Calculated properties

Formula & System & Theory & Remark & Result \\
\hline
aqueous reaction Si(NH$_2$)$_2$F-NHSiH$_3$ + F⁻ (Si–N cleavage, SiN_x cluster model) & 1 further explicit water, etchant at 1 mol/L, associative path & LC-ωPBE-D3(BJ)/SMD//B3LYP-D4 & this method missed its lab check; the change with temperature is unreliable; with so few waters the separated reactants lie too high, so the etchant seems too reactive; ωB97M-V's Si-N barriers are far below those from measured etch rates & lg(k/s⁻¹) per bond from Eyring theory at 80 °C and c(etchant) = 1 mol/L -0.6 \\
clean W(110) & benzenethiol adsorbed, surface cell area 1.13 nm², p = 10 Pa & transition-state theory on r2SCAN+rVV10 & - & log10 of the fractional coverage of physisorbed or chemisorbed intact molecules in equilibrium with the gas at 250 °C, not counting reactions 0.0 \\